Computed values

Task: estimate the r2SCAN+rVV10 result for the (010) facet of SiTeS [Ima2].
Answer: γ_surf 0.1 J/m²